compound, case, functional, remark, result
interfacial hydrogen interstitial in coincidence-matched Al3Sc(111)/TiN(111) with the TiN slab terminated by N, "A = 0.87 nm² per solute, coincidence lattice of 1:4 surface meshes, azimuthal rotation 0°, TiN strained by -3.4% and -3.4%", RPBE, "not checked against measurements; an idealized interface, with no sites tried inside the TiN", "E_seg at the most stable site, relative to a bulk Al3Sc interstitial site (negative = bound) -0.78 eV"
interstitial N at the metastable form of the coincidence interface of Al3Sc(111) with N-terminated wurtzite AlN(000-1), "A = 1.16 nm² per solute, coincidence lattice of 4:13 surface meshes, azimuthal rotation 13.9°, AlN strained by 3.2% and 3.2%", PBEsol, "not checked against measurements; an idealized interface, with no sites tried inside the AlN; the clean interface may be only metastable", "E_seg at the most stable site, relative to a bulk Al3Sc interstitial site (negative = bound) -1.74 eV"
interstitial O at the Σ5 (210)[001] symmetric tilt grain boundary in L12 Al3Sc, one solute atom per 1.12 nm², PBEsol, not checked against measurements, "E_seg at the most stable site, relative to a bulk Al3Sc interstitial site (negative = bound) -0.69 eV"
interstitial H at the coincidence interface of Al3Sc(111) with Si-terminated 3C-SiC(111), "lowest-energy interstitial site, 1 solute per 1.16 nm², 4:13 surface-cell coincidence, twist 13.9°, SiC strain 4.1% and 4.1%", r2SCAN, "not checked against measurements; an idealized interface, with no sites tried inside the SiC", energy of the segregated solute minus that of the solute at an interstitial site in bulk Al3Sc -0.96 eV